{"compound": "clean iridium (111) surface", "system": "ordered monolayer of the thiol C12H23F3S (R-SH → RS* + ½ H2, R = 12,12,12-trifluorododecyl)", "method": "optB88-vdW on rev-vdW-DF2 geometries", "remark": "this kind of calculation missed its lab check", "surface density that minimises the energy per adsorbed molecule (3.14, 3.93 and 4.49 compared) [molecules/nm²]": 3.93}
{"compound": "bare monoclinic HfO2(001)", "system": "ordered monolayer of the thiol C11H25NS (R-SH → RS* + H*, R = 11-aminoundecyl, H* on a surface anion)", "method": "r2SCAN+rVV10 on rev-vdW-DF2 geometries", "remark": "this kind of calculation missed its lab check", "coverage Γ with the lowest energy per adsorbed molecule (2.53 or 3.79) [molecules/nm²]": 3.79}
{"compound": "clean wz-ZnO(10-10) surface", "system": "ordered monolayer of the thiol C12H23F3S (R-SH → RS* + H*, R = 12,12,12-trifluorododecyl, H* on a surface anion)", "method": "rev-vdW-DF2", "remark": "this kind of calculation missed its lab check", "surface density that minimises the energy per adsorbed molecule (2.39, 2.98 and 3.98 compared) [molecules/nm²]": 2.98}
{"compound": "clean cobalt (0001) surface", "system": "ordered monolayer of the carboxylic acid C19H38O2 (R-COOH → RCOO* + ½ H2, R = octadecyl)", "method": "rev-vdW-DF2", "remark": "this kind of calculation missed its lab check", "surface density that minimises the energy per adsorbed molecule (3.81, 4.76 and 5.44 compared) [molecules/nm²]": 3.81}
{"compound": "bare WC(0001), ending in W", "system": "ordered monolayer of the carboxylic acid C11H5F17O2 (R-COOH → RCOO* + ½ H2, R = 1H,1H,2H,2H-perfluorodecyl)", "method": "BEEF-vdW on rev-vdW-DF2 geometries", "remark": "this kind of calculation missed its lab check; at one density or more, a carboxylate has bent over, and binds through its carbon too", "surface density that minimises the energy per adsorbed molecule (2.28, 2.73 and 3.42 compared) [molecules/nm²]": 3.42}
{"compound": "clean MgO(100) surface", "system": "ordered monolayer of the alcohol C18H38O (R-OH → RO* + H*, R = octadecyl, H* on a surface anion)", "method": "BEEF-vdW on rev-vdW-DF2 geometries", "remark": "this kind of calculation missed its lab check; at one density or more, protons moved, so the layer isn't quite the equation's product", "surface density that minimises the energy per adsorbed molecule (3.25, 3.79 and 4.55 compared) [molecules/nm²]": 4.55}
{"compound": "bare GaN(10-10)", "system": "ordered monolayer of the thiol C6HF5S (R-SH → RS* + H*, R = pentafluorophenyl, H* on a surface anion)", "method": "rev-vdW-DF2", "remark": "this kind of calculation missed its lab check", "surface density that minimises the energy per adsorbed molecule (2.43, 3.04 and 4.06 compared) [molecules/nm²]": 2.43}
{"compound": "bare tetragonal SrTiO3(001), TiO2-ended", "system": "ordered monolayer of the phosphonic acid C6H7O3P (R-PO(OH)2 → RPO3H* + H*, R = phenyl, H* on a surface anion)", "method": "BEEF-vdW on rev-vdW-DF2 geometries", "remark": "this kind of calculation missed its lab check; at one density or more, not every molecule is bonded to the surface; at one density or more, protons moved, so the layer isn't quite the equation's product", "surface density that minimises the energy per adsorbed molecule (2.2, 3.3 and 4.95 compared) [molecules/nm²]": 3.30}
{"compound": "clean NiAl(110) surface", "system": "ordered monolayer of the carboxylic acid C12H24O3 (R-COOH → RCOO* + ½ H2, R = 11-hydroxyundecyl)", "method": "rev-vdW-DF2", "remark": "this kind of calculation missed its lab check", "coverage Γ with the lowest energy per adsorbed molecule (3.46 or 4.33) [molecules/nm²]": 4.33}
{"compound": "clean platinum (111) surface", "system": "ordered monolayer of the phosphonic acid C12H27O3P (R-PO(OH)2 → RPO3H* + ½ H2, R = dodecyl)", "method": "r2SCAN+rVV10 on rev-vdW-DF2 geometries", "remark": "this kind of calculation missed its lab check; at one density or more, includes a rearrangement of the surface", "surface density that minimises the energy per adsorbed molecule (3.75, 4.28 and 5 compared) [molecules/nm²]": 3.75}
{"compound": "bare β-Mo2N(001)", "system": "ordered monolayer of the thiol C4H10S (R-SH → RS* + ½ H2, R = butyl)", "method": "BEEF-vdW on rev-vdW-DF2 geometries", "remark": "this kind of calculation missed its lab check; r2SCAN+rVV10's magnetism here may be an artefact", "coverage Γ with the lowest energy per adsorbed molecule (3.69 or 5.54) [molecules/nm²]": 3.69}
{"compound": "bare θ-TaN(0001), ending in Ta", "system": "ordered monolayer of the phosphonic acid C4H11O3P (R-PO(OH)2 → RPO3H* + ½ H2, R = butyl)", "method": "r2SCAN+rVV10 on rev-vdW-DF2 geometries", "remark": "this kind of calculation missed its lab check; at one density or more, a head's P has sunk onto the metal, so it's no plain phosphonate; at one density or more, a proton has passed between the heads, so the equation gives their average form; at one density or more, a packing that reacted further is lower, so the layer may not last", "surface density that minimises the energy per adsorbed molecule (3.36, 3.84 and 4.48 compared) [molecules/nm²]": 3.84}
{"compound": "bare Rh(111)", "system": "ordered monolayer of the carboxylic acid C11H5F17O2 (R-COOH → RCOO* + ½ H2, R = 1H,1H,2H,2H-perfluorodecyl)", "method": "r2SCAN+rVV10 on rev-vdW-DF2 geometries", "remark": "this kind of calculation missed its lab check", "surface density that minimises the energy per adsorbed molecule (2.3, 2.68 and 3.22 compared) [molecules/nm²]": 2.68}
{"compound": "clean RuAl(110) surface", "system": "ordered monolayer of the phosphonic acid C11H25O3P (R-PO(OH)2 → RPO3H* + ½ H2, R = undecyl)", "method": "optB88-vdW on rev-vdW-DF2 geometries", "remark": "this kind of calculation missed its lab check; r2SCAN+rVV10's magnetism here may be an artefact", "coverage Γ with the lowest energy per adsorbed molecule (3.19 or 3.99) [molecules/nm²]": 3.19}
{"compound": "clean nickel (111) surface", "system": "ordered monolayer of the carboxylic acid C12H24O3 (R-COOH → RCOO* + ½ H2, R = 11-hydroxyundecyl)", "method": "rev-vdW-DF2", "remark": "this kind of calculation missed its lab check", "surface density that minimises the energy per adsorbed molecule (3.85, 4.81 and 5.5 compared) [molecules/nm²]": 3.85}
{"compound": "clean silver (111) surface", "system": "ordered monolayer of the thiol C6HF5S (R-SH → RS* + ½ H2, R = pentafluorophenyl)", "method": "optB88-vdW on rev-vdW-DF2 geometries", "remark": "this kind of calculation missed its lab check; without the metal adatoms that real thiolates bind", "surface density that minimises the energy per adsorbed molecule (2.78, 3.47 and 3.97 compared) [molecules/nm²]": 3.47}
{"compound": "clean tungsten (110) surface", "system": "ordered monolayer of the sulfonic acid C18H38O3S (R-SO3H → RSO3* + ½ H2, R = octadecyl)", "method": "BEEF-vdW on rev-vdW-DF2 geometries", "remark": "this kind of calculation missed its lab check", "surface density that minimises the energy per adsorbed molecule (3.54, 4.04 and 4.72 compared) [molecules/nm²]": 4.72}
{"compound": "bare rutile TiO2(110)", "system": "ordered monolayer of the phosphonic acid C10H6F17O3P (R-PO(OH)2 → RPO3H* + H*, R = 1H,1H,2H,2H-perfluorodecyl, H* on a surface anion)", "method": "r2SCAN+rVV10 on rev-vdW-DF2 geometries", "remark": "this kind of calculation missed its lab check; sensitive to the slab's thickness", "surface density that minimises the energy per adsorbed molecule (2.09, 2.61 and 3.49 compared) [molecules/nm²]": 2.09}
{"compound": "bare hexagonal La2O3(0001)", "system": "ordered monolayer of the amine C6H7N (R-NH2 → RNH2*, R = phenyl)", "method": "BEEF-vdW on rev-vdW-DF2 geometries", "remark": "this kind of calculation missed its lab check", "surface density that minimises the energy per adsorbed molecule (2.99, 3.74 and 4.99 compared) [molecules/nm²]": 2.99}
{"compound": "clean tantalum (110) surface", "system": "ordered monolayer of the phosphonic acid C6H2F5O3P (R-PO(OH)2 → RPO3H* + ½ H2, R = pentafluorophenyl)", "method": "BEEF-vdW on rev-vdW-DF2 geometries", "remark": "this kind of calculation missed its lab check", "surface density that minimises the energy per adsorbed molecule (3.26, 3.72 and 4.35 compared) [molecules/nm²]": 3.26}
{"compound": "clean AlN(10-10) surface", "system": "ordered monolayer of the phosphonic acid C11H26NO3P (R-PO(OH)2 → RPO3H* + H*, R = 11-aminoundecyl, H* on a surface anion)", "method": "r2SCAN+rVV10 on rev-vdW-DF2 geometries", "remark": "this kind of calculation missed its lab check; at one density or more, protons moved, so the layer isn't quite the equation's product; at one density or more, the molecules pull a cation off the surface, and may etch it", "surface density that minimises the energy per adsorbed molecule (2.59, 3.24 and 4.32 compared) [molecules/nm²]": 3.24}
{"compound": "uncovered (110) surface of SnO2 with the rutile structure", "system": "ordered monolayer of the thiol C6HF5S (R-SH → RS* + H*, R = pentafluorophenyl, H* on a surface anion)", "method": "rev-vdW-DF2", "remark": "this kind of calculation missed its lab check; sensitive to the slab's thickness", "surface density that minimises the energy per adsorbed molecule (1.86, 2.33 and 3.11 compared) [molecules/nm²]": 1.86}
{"compound": "bare β-Ga2O3(010)", "system": "ordered monolayer of the phosphonic acid C8H19O3P (R-PO(OH)2 → RPO3H* + H*, R = octyl, H* on a surface anion)", "method": "rev-vdW-DF2", "remark": "this kind of calculation missed its lab check; at one density or more, protons moved, so the layer isn't quite the equation's product; at one density or more, includes a rearrangement of the surface", "surface density that minimises the energy per adsorbed molecule (1.46, 2.91 and 4.37 compared) [molecules/nm²]": 1.46}
{"compound": "clean aluminum (111) surface", "system": "ordered monolayer of the amine C8H19N (R-NH2 → RNH2*, R = octyl)", "method": "optB88-vdW on rev-vdW-DF2 geometries", "remark": "this kind of calculation missed its lab check", "surface density that minimises the energy per adsorbed molecule (3.63, 4.15 and 4.84 compared) [molecules/nm²]": 3.63}